DFT results

At the a learned potential, Reuss's bound at 300 K, on a structure that the potential relaxed and DFT didn't level, TiIrGe in Pnma, No. 62 shows a Reuss bulk modulus at 300 K by a learned potential of 194.5 GPa.
According to a learned potential, Reuss's bound at 300 K, on a structure that the potential relaxed and DFT didn't, FeB-type HfSi has a Reuss bulk modulus at 300 K by a learned potential of 153.7 GPa.
According to a learned potential, Reuss's bound at 300 K, on a structure that the potential relaxed and DFT didn't, MoB₃ in R-3m, No. 166 has a Reuss bulk modulus at 300 K by a learned potential of 267.5 GPa.
According to a learned potential, Reuss's bound at 300 K, on a structure that the potential relaxed and DFT didn't, Ti2V3C4 in C2/m has a Reuss bulk modulus at 300 K by a learned potential of 227.0 GPa.
According to a learned potential, Reuss's bound at 300 K, on a structure that the potential relaxed and DFT didn't, Mg₂TiRh₃ in Cmmm, No. 65 has a Reuss bulk modulus at 300 K by a learned potential of 144.3 GPa.